Computed values

CuCrTe2 (Fd-3m) by r²SCAN => formation energy from the elements -0.17 eV/atom
LaOsIrSi (Cmcm, No. 63) by r²SCAN => formation energy from the elements -0.75 eV/atom
ZnGeO3 (Pnma) by r²SCAN => formation energy from the elements -1.67 eV/atom
TiRhIr (Pnma, No. 62) by r²SCAN => formation energy from the elements -0.77 eV/atom
KFeRuO4 (I-4, No. 82) by PBE => formation energy from the elements -1.13 eV/atom
BaCdS2 (R-3m, No. 166) by r²SCAN => formation energy from the elements -1.50 eV/atom
LiSb(BO3)2 (R-3, No. 148) by r²SCAN => formation energy from the elements -2.21 eV/atom
Cs2KMg3P3 (P-62m) by r²SCAN => formation energy from the elements -0.62 eV/atom
Lu3Mg3In3H2 (P-62m, No. 189), non-spin-polarized by r²SCAN => formation energy from the elements -0.30 eV/atom
CsGaSe2 (I-4m2, No. 119) by r2SCAN+rVV10 => formation energy from the elements -1.08 eV/atom
LaAcSe2I2 (R-3m, No. 166) by HSEsol => formation energy from the elements -2.06 eV/atom
Cs2NiBr6 (Fm-3m, No. 225) by r2SCAN+rVV10 => formation energy from the elements -1.16 eV/atom
Lu2Co12P7 (P-6, No. 174) by r²SCAN => formation energy from the elements -0.73 eV/atom
YMnO3 (P21/m) by r²SCAN => formation energy from the elements -2.98 eV/atom
LiIn2 (P6_3/mmc, No. 194) by r²SCAN => formation energy from the elements -0.22 eV/atom
CaCu5-type LaCo5 (P6/mmm) by r²SCAN => formation energy from the elements 0.04 eV/atom
Cs3Rb3Se2S4 (P-62m, No. 189) by r2SCAN+rVV10 => formation energy from the elements -1.09 eV/atom
cadmium tetraphosphide (P2_1/c, No. 14) by PBE => formation energy from the elements -0.10 eV/atom
MgRhGa (P4/nmm, No. 129) by r²SCAN => formation energy from the elements -0.57 eV/atom
elemental silicon (R-3, No. 148) by PBE => formation energy from the elements 0.34 eV/atom
La6OsCd2 (Immm, No. 71) by r²SCAN => formation energy from the elements -0.23 eV/atom
Co3FeS4 (P-42m) by r²SCAN => formation energy from the elements -0.43 eV/atom
CsGaSnTe4 (I222, No. 23) by r2SCAN+rVV10 => formation energy from the elements -0.57 eV/atom
Sc2Ir5AlB2 (P4/mbm) by r²SCAN => formation energy from the elements -1.00 eV/atom
Ca(OH)Cl·5H2O (P1, No. 1) by r2SCAN+D3 => formation energy from the elements -1.32 eV/atom
Li2Al3B10 (Cmmm, No. 65) by PBE => formation energy from the elements -0.14 eV/atom
Lu2O2(SeO3) (Cc) by HSE06 => formation energy from the elements -2.53 eV/atom
RbKO (R-3m, No. 166) by rev-vdW-DF2 => formation energy from the elements -1.10 eV/atom
CsYMgTe3 (Cmcm, No. 63) by r²SCAN => formation energy from the elements -1.48 eV/atom
RbTlBr3 (P2_1/c, No. 14) by r2SCAN+rVV10 => formation energy from the elements -1.25 eV/atom
Rb4Au3Sb2 (P-3m1) by r²SCAN => formation energy from the elements -0.46 eV/atom
TaNF (C2, No. 5) by r²SCAN => formation energy from the elements -2.06 eV/atom